| crystal | case | theory | remark | result |
|---|---|---|---|---|
| gaseous ZrCl2(NHMe) | name: dichloro(methylamido)zirconium | ωB97M-V//ωB97X-D3(BJ) | not checked against measurements | adiabatic ionization energy (AIE) 6.95 eV |
| gaseous GeF3I | name: trifluoroiodogermane | PBE0-D3(BJ)//ωB97X-D3(BJ) | not checked against measurements | adiabatic ionization energy (AIE) 10.60 eV; adiabatic electron affinity 2.13 eV |
| gaseous SiHClI | name: chloroiodosilyl radical | ωB97M-V//ωB97X-D3(BJ) | - | adiabatic ionization energy (AIE) 7.49 eV |
| gaseous Ti(SiH3)(OMe)2 | name: dimethoxo(silyl)titanium | ωB97M-V//ωB97X-D3(BJ) | not checked against measurements; a ground state's spin is unsure | adiabatic ionisation potential (AIP) for forming the rearranged cation 6.63 eV |
| gaseous TaF4(OH) | name: tetrafluoro(hydroxo)tantalum | r2SCAN-D4//ωB97X-D3(BJ) | not checked against measurements | adiabatic ionization energy (AIE) 11.40 eV; EA_v 0.40 eV; adiabatic electron affinity 0.81 eV; VDE (anion) 2.00 eV |
| gaseous PdCpF | name: (cyclopentadienyl)fluoropalladium | B2GP-PLYP-D3(BJ)//ωB97X-D3(BJ) | not checked against measurements; a ground state's spin is unsure | adiabatic ionization energy (AIE) 7.69 eV; EA_v 1.68 eV; adiabatic electron affinity 2.09 eV |
| gaseous GeH(NMe3) | name: hydrido(trimethylamine)germanium | ωB97M-V//ωB97X-D3(BJ) | not checked against measurements | adiabatic ionization energy (AIE) 5.91 eV |
| gaseous InH(hmds) | name: (bis(trimethylsilyl)amido)hydridoindium | ωB97M-V//ωB97X-D3(BJ) | not checked against measurements | adiabatic ionization energy (AIE) 5.90 eV |
| gaseous Ta(OMe) | name: methoxotantalum | CCSD(T)//ωB97X-D3(BJ) | not checked against measurements; spin-contaminated; a ground state's spin is unsure | adiabatic ionization energy (AIE) 6.64 eV |
| gaseous YCl3(C2H4) | name: trichloro(ethylene)yttrium | r2SCAN-D4//ωB97X-D3(BJ) | not checked against measurements; DFT may falsely share the charge between the ion's pieces | IP_ad (cation is a complex of weakly interacting fragments) 9.70 eV |
| gaseous AsMe2 | name: dimethylarsenic | CCSD(T)//ωB97X-D3(BJ) | - | adiabatic ionization energy (AIE) 7.86 eV |
| gaseous ZnI2 | name: zinc diiodide | B2GP-PLYP-D3(BJ)//ωB97X-D3(BJ) | not checked against measurements | adiabatic ionization energy (AIE) 9.61 eV; adiabatic electron affinity 1.29 eV |
| gaseous GaMeF2 | name: difluoro(methyl)gallium | CCSD(T)//ωB97X-D3(BJ) | not checked against measurements | adiabatic ionization energy (AIE) 11.17 eV; adiabatic electron affinity 0.80 eV; VDE (anion) 1.96 eV |
| gaseous LaCl2I | name: dichloroiodolanthanum | PBE0-D3(BJ)//ωB97X-D3(BJ) | not checked against measurements | adiabatic ionization energy (AIE) 8.99 eV; adiabatic electron affinity 1.64 eV |
| gaseous PtO2 | name: platinum dioxide | PBE0-D3(BJ)//ωB97X-D3(BJ) | the double hybrid and the other functionals disagree | adiabatic ionization energy (AIE) 11.32 eV |
| gaseous NH2 | name: amino radical | PBE0-D3(BJ)//ωB97X-D3(BJ) | - | adiabatic ionization energy (AIE) 11.09 eV |